Computed values

r²SCAN gives FeCoH (iron cobalt hydride) in P2/m (remark: the magnetic order is undecided) a max. atomic moment of 3.11 Bohr magnetons, a μ_0M of 1.93 T, an unsigned degree of spin polarisation at E_F of 41 % and an energy by which FM order is favored over the best competing order of 0.0 meV per magnetic atom.

r2SCAN+rVV10 gives Ba2Sr2In2N (barium strontium indium nitride) in I41/amd (remark: the magnetic order is undecided) a max. atomic moment of 0.09 Bohr magnetons, a μ_0M of 0.04 T and an unsigned degree of spin polarisation at E_F of 62 %.